{"compound": "cubic NbRuP (niobium ruthenium phosphide)", "space_group": "F-43m", "method": "GGA-PBEsol", "remark": "doubtful: the gap is so narrow that the bands may be inverted", "mean electron effective mass [electron masses]": 0.27}
{"compound": "tetragonal Hf3NbN4 (hafnium niobium nitride)", "space_group": "I4/mmm", "method": "r²SCAN", "density of states within about 0.2 eV of the Fermi level [states/eV per atom]": 0.368}
{"compound": "rhombohedral MnS2 (manganese sulfide)", "space_group": "R-3m", "method": "LDA (VWN)", "net magnetic moment [μB per atom]": 0.96}
{"compound": "trigonal BaRhPO6", "space_group": "P312", "method": "PBEsol+DMFT", "largest lasting moment of a d shell in the paramagnet [μB]": 1.245, "largest instantaneous moment of a d shell [μB]": 1.789}
{"compound": "orthorhombic KNaAu2Se2 (potassium sodium gold selenide)", "space_group": "Amm2", "method": "r²SCAN", "lattice constant a [Å]": 6.536, "lattice constant b [Å]": 6.196, "lattice constant c [Å]": 8.301, "density [g/cm³]": 6.065, "mean distance to the nearest neighbour [Å]": 2.669}
{"compound": "Sc4NbV3Si4", "space_group": "I-42m", "method": "MACE-MPA-0 (machine-learned potential)", "highest zone-centre vibration of the computed cell [cm⁻¹]": 325.0}
{"compound": "orthorhombic WV2Ru5 intermetallic", "space_group": "Fmm2", "method": "PET-OMAD-S (machine-learned potential)", "remark": "without LO-TO splitting", "highest zone-center phonon frequency [cm⁻¹]": 288}
{"compound": "tetragonal TaMnRu2 intermetallic", "space_group": "P4/mmm", "method": "DFT-LDA", "net magnetic moment [μB per atom]": 0.93}